crystal  space group  case  functional  result
V₅Mo₂ (001) surface  C2/m, monoclinic  terminated by half a layer of V, with V, Mo, V, V and Mo beneath  r2SCAN meta-GGA  surface formation energy 3.20 J/m^2
Hf₂ZrCu₆  P6/mmm, hexagonal  neutral missing hafnium atom, Hf-rich regime  r2SCAN meta-GGA  defect formation energy (no ionic relaxation) 3.16 eV; ΔM_net 0.0 μ_B